{"formula": "Cd4 S2 Se1 Te1", "sg": "I-4, no. 82", "xc": "DFT-PBEsol", "hole mass (harmonic mean over directions) [m_e]": 0.205, "median energy of the optical transitions [eV]": 4.534}